Calculated properties

formula; symmetry; case; functional; computed Eg [eV]
MgNa4Te2Cl2; I4/mmm; (100) surface, slab thickness = 8.8 Å; HSEsol; 1.91
Cd3F2Br4; I4/mmm; (100) surface, 4.1 Å film; GGA-PBE; 1.54